Simulation summary

Sc4Ta2Sn3C3 (C2/c) by r2SCAN → 3d-projected electron count per Sc site in the occupied bands 1.9, centre of gravity of the occupied Sc 3d states with respect to the Fermi energy -2.47 eV, 5d-projected electron count per Ta site in the occupied bands 3.9, 5s-projected electron count per Sn site in the occupied bands 1.5, centre of gravity of the occupied Sn 5s states with respect to the Fermi energy -7.53 eV, 5p-projected electron count per Sn site in the occupied bands 2.9
Mg2PdSi (magnesium palladium silicide) (R3m, #160) by r2SCAN → principal EFG component V_zz at the Pd site 9.56 ×10²¹ V/m², Pd-site field-gradient asymmetry parameter 0.00, abs(C_Q) for Pd 152 MHz, highest pure quadrupole resonance frequency of palladium 45.7 MHz, principal EFG component V_zz at the Si site 3.20 ×10²¹ V/m², Si-site field-gradient asymmetry parameter 0.00
Y2Pd4Al5 (Fmmm) by r2SCAN → free-carrier plasma frequency 3.54 eV, root-mean-square Fermi velocity 5.45 ×10⁵ m/s, ρ_0 × λ 22.4 ×10⁻¹⁶ Ω m², minimum plasma frequency 3.41 eV, highest plasma frequency ω_p in any direction 3.67 eV, best-axis ρλ 21.6 ×10⁻¹⁶ Ω m²
Sn2Se3S (R-3m, #166) by r2SCAN+rVV10 → electron density-of-states effective mass 0.36 m₀, effective DOS N_c (T = 300 K) 5.5e+18 per cm³, spacing of the two lowest CBs 0.18 eV, m_h 0.90 m₀, DOS effective mass m*_DOS (holes) 5.0 m₀, valence band effective density of states N_v at room temperature 2.8e+20 per cm³
IrCuCdH6 (C2) by r2SCAN shifted to the HSE06 gap → RI at 589 nm (51° from the c axis) 2.53, index of refraction for b-polarized light (589 nm) 2.63, refractive index at 589 nm in a direction 29° from the a axis 2.66
Ta2O3(SeO3)2 (P21/c) by r2SCAN shifted to the HSE06 gap → long-wavelength refractive index 1.99, optical dielectric constant 3.96, refractive index at 589 nm 2.04, long-wavelength birefringence 0.036, Δn at 589 nm 0.038, Abbe coefficient 27
SrCu3O4 (Pm-3n) by r2SCAN+U → net magnetization 0.00 μB per atom
Ni2RhTe4 (nickel rhodium telluride) (P-1, #2) by r2SCAN → spectral extent of optical hyperbolicity 0.00 eV, mean imaginary part of the interband dielectric function from 800 to 2500 nm 31
Sr2PtGe3 (strontium platinum germanide) (Fmmm, #69) by r2SCAN → mean atoms-in-molecules (AIM) basin volume for Sr 19.5 Å3, mean atoms-in-molecules (AIM) basin volume for Pt 30.4 Å3, mean atoms-in-molecules (AIM) basin volume for Ge 25.9 Å3
C8H7FO3 (C2) by r2SCAN+rVV10 shifted to the HSE06 gap → index of refraction for b-polarized light (589 nm) 1.53, refractive index at 589 nm in a direction 39° from the a axis 1.76, RI at 589 nm (25° from the c axis) 1.86
CaSc2MoO6 (P1) by r2SCAN+U → shortest Mo–O bond length 2.01 Å, shortest Sc–O bond length 2.03 Å, shortest Ca–O bond length 2.24 Å
Er3InN (Pm-3m) by r2SCAN → G-modulus 75.6 GPa, Young's modulus of elasticity 181 GPa, ν 0.20, ρ_calc 9.89 g/cm3, modulus of hydrostatic compression 99.7 GPa, A^U 0.01
Hf-Zr compound HfZr3 (P63/mmc, #194) by r2SCAN → electron count per formula unit in the interstitial region 0.03
Ag2UO2F4 (C2/m) by r2SCAN → abs(C_Q) for O 1.60 MHz, highest pure quadrupole resonance frequency of oxygen 0.446 MHz, principal EFG component V_zz at the F site 4.12 ×10²¹ V/m², F-site field-gradient asymmetry parameter 0.55
YbBi2O4I (P4/mmm, #123) by r2SCAN → 5d-projected electron count per Yb site in the occupied bands 1.1, centroid of the occupied Yb 5d PDOS (E_VBM = 0) -3.63 eV, 4f-projected electron count per Yb site in the occupied bands 13.1, centroid of the occupied Yb 4f PDOS (E_VBM = 0) -1.71 eV, 6s-projected electron count per Bi site in the occupied bands 1.7, centroid of the occupied Bi 6s PDOS (E_VBM = 0) -8.65 eV
CuU3O10 (copper uranium oxide) (P-1, #2) by HSE06 → maximum absolute local magnetic moment on Cu (atomic-sphere integration) 0.76 Bohr magnetons